{"compound": "hydroxylated α-Al2O3(0001), with 15.3 bridging OH per nm²", "system": "Zr atom (bonded to 4 Br, and to 3 O of the surface) of intact adsorbed ZrBr4, coverage 0.73 per nm²", "method": "r2SCAN+rVV10", "shortest bond length Zr-Br [Å]": 2.62, "longest bond length Zr-Br [Å]": 2.72, "shortest bond length Zr-O (to the surface) [Å]": 2.23, "longest bond length Zr-O (to the surface) [Å]": 2.33, "height above the adsorbate-free surface's top heavy atom [Å]": 1.8}